At the DFT (LDA) level, MnRu<sub>5</sub>Al<sub>4</sub> in P4/mmm (remark: doubtful: it includes the strain energy of another functional's geometry) shows a formation enthalpy of -0.49 eV per atom. According to BLYP, HfTiMoPd in P4mm (remark: doubtful: it includes the strain energy of another functional's geometry) has a formation enthalpy of -0.43 eV per atom. At the vdW-DF-cx level, YSeF in P-6m2 (remark: doubtful: it includes the strain energy of another functional's geometry) shows a formation enthalpy of -3.07 eV per atom. At the r2SCAN+rVV10 level, Ti<sub>2</sub>RuCoSi<sub>2</sub> in Pmn2<sub>1</sub> shows a formation enthalpy of -0.81 eV per atom. According to DFT (LDA), a sheet of ZrNb2Te6 in C2/m (1 layer) (remark: doubtful: it includes the strain energy of another functional's geometry) has a formation enthalpy of -0.47 eV per atom. At the DFT (r2SCAN) level, Ag7Al in I4/mmm shows a formation enthalpy of -0.01 eV per atom. According to rVV10, a 2D sheet of ordered SnS<sub>1.5</sub>Te<sub>0.5</sub> in Pmc2<sub>1</sub> (layer count 1) has a formation enthalpy of -0.26 eV per atom. At the hybrid DFT (HSE06) level, NaAg2Tl3S6 in C2/m shows a formation enthalpy of -0.26 eV per atom. According to rev-vdW-DF2, Cs<sub>2</sub>TcBr<sub>4</sub>I<sub>2</sub> in I4/mmm (remark: doubtful: it includes the strain energy of another functional's geometry) has a formation enthalpy of -1.24 eV per atom. At the r2SCAN+D3(BJ) level, Ag2HfCl6 in P-31m shows a formation enthalpy of -1.48 eV per atom. At the SevenNet-0 (machine-learned potential) level, ScRuNiSi2 in I-4m2 shows a formation enthalpy of -0.85 eV per atom. At the vdW-DF level, Sr<sub>6</sub>Si<sub>2</sub>SO in C2/m shows a formation enthalpy of -1.36 eV per atom.